Calculated properties

Task: estimate the r2SCAN result for ReMn3As4 in Pm.
Answer: theoretical density 8.05 g/cm^3, formation energy with respect to competing phases 77 meV atom⁻¹, E$_{coh}$ 3.87 eV per atom and electronic density of states at the Fermi level N(E$_{F}$) 0.27 per eV per atom

Q: What does r2SCAN give for MgN$_{2}$Ni$_{6}$Zn in Fm$\bar{3}$m, cubic?
A: The theoretical density is 7.39 g/cm^3, the formation energy with respect to competing phases is 60 meV atom⁻¹, the E$_{coh}$ is 4.23 eV per atom and the electronic density of states at the Fermi level N(E$_{F}$) is 0.52 per eV per atom.

Task: estimate the r2SCAN+U result for SrBiMnFeO6 in R3.
Answer: theoretical density 7.15 g/cm^3 and formation energy with respect to competing phases 8 meV atom⁻¹

Q: What does r2SCAN give for Ba$_{6}$Pt$_{2}$Rh in Pnnm, orthorhombic?
A: The theoretical density is 5.62 g/cm^3, the formation energy with respect to competing phases is 15 meV atom⁻¹, the E$_{coh}$ is 3.77 eV per atom and the electronic density of states at the Fermi level N(E$_{F}$) is 0.60 per eV per atom.